Calculated properties

With CCSD(T)//PBE0-D3(BJ), we obtain for the gas-phase reaction Cr(CO)5(NCMe) → Cr(CO)5 + MeCN (NCMe: acetonitrile) (remark: the program warned about an electronic state) a bond dissociation enthalpy at 298 K of 133.4 kJ/mol.
Calculations on the gas-phase reaction GeI4 → GeI3 + I with PBE0-D3(BJ) yield a bond dissociation enthalpy at 298 K of 214.4 kJ/mol and a reaction entropy at 298 K and 1 bar of 155 J/(mol K).